Computed values

compound  case  functional  remark  result
the transition state for diffusion of H into the Ru(10-11) surface  1.5 H atoms/nm², between its most stable site on the surface and that up to 2.15 Å deep  rev-vdW-DF2  -  height of H above the clean surface's top atoms -1.34 Å; distance from H to the nearest Ru 1.65 Å; Bader charge of H -0.18 e
gas-phase oxidative addition Ir(EtCp)(CO) + Si2H6 → Ir(EtCp)(SiH3)2(CO)  -  r²SCAN-D4 on a saddle from the learned potential OrbMol-v2  not checked against measurements; DFT didn't confirm this saddle; strong spin-orbit coupling is left out  transition-state electronic energy relative to the separated reactants (triplet path) -29.1 kJ/mol
bare zinc-blende ZnS(110)  surface Zn atom (bonded to 3 S, and to Cl of the adsorbate; 2.2 Å below the adsorbate-free surface's top heavy atom) beside reacted SiCl4 (split into Cl3Si (on S and Zn) and Cl (on Zn)), surface coverage 0.82 nm⁻²  HSE06 ΔSCF on r²SCAN+rVV10 geometries  its lab check passed, but had no case like this; its calibration, in a metal, may not carry over; other products may be lower  core-level Zn 2p3/2 binding energy (from the vacuum level of the adsorbate-free surface, calibrated to one measured line) 1027.66 eV
4H-SiC  C on the Si site neighboring Si-site P (CSi–PSi), kk configuration on Si sites, total magnetic moment 1 μ_B for q = 0 and 0 μ_B for q = -1  DD-r²SCAN  one charge is never the lowest (negative U)  transition level above valence band (0/-1) 3.15 eV; transition level below conduction band (0/-1) 0.35 eV
reaction of H2O with GeH(GeH3)(SiH3)2 in water to give H2 and Ge(OH)(GeH3)(SiH3)2  non-ionized species at 1 mol·L⁻¹ in pure water, solvent not modeled explicitly  LC-ωPBE-D3(BJ)/SMD//B3LYP-D4  checked against only a few measurements  Gibbs energy of reaction at 25 °C 18.3 kJ/mol
reaction Sc(Me-amd)3(g) + 13/2 SiCl4(g) → ScSi(s) + 11/2 SiCl2(g) + 3 C2H2(g) + 6 HCN(g) + 15 HCl(g)  Me-amd: N,N'-dimethylacetamidinate  r²SCAN+rVV10//rev-vdW-DF2  this method missed its lab check, putting depositions too far uphill  electronic reaction energy 44.77 eV; reaction free energy with each gas at 1 bar (200 °C) 25.93 eV; reaction free energy with each gas at 1 bar (300 °C) 22.53 eV; reaction free energy with each gas at 1 bar (400 °C) 19.14 eV
hexagonal La2O3  O-site F neighboring O-site N (FO–NO), charge -1, spin 1/2, on the O site with 6 La at a mean 2.73 Å and the O site with 4 La at a mean 2.39 Å, about Cs symmetry, nucleus: La with 1 N at 2.33 Å, 5 O at 2.35 to 2.89 Å and 1 F at 2.82 Å, 3.73 Å from the atom with the most spin, mean of 2 alike  r²SCAN on HSE06 geometries  this charge is never the stable one; the defect's images may have set the spin's place  net spin on the atom (in its Voronoi cell) 0.044 electrons
amorphous In-Ga-Zn oxide (In:Ga:Zn = 1:1:4)  O atom (bonded to 2 In, 1 Ga and 1 Zn; 2.85 Å from the defect) at an O vacancy holding two H (charge 0; as two H on metals; the missing O was bonded to 2 In and 2 Zn; nearest metals In at 2.0 Å, Zn at 2.1 Å, Zn at 2.2 Å, In at 2.9 Å and Ga at 3.1 Å)  HSE06 on r²SCAN geometries  such values missed their lab check; a learned potential made the glass  quadrupole coupling C_Q of ¹⁷O -1.69 MHz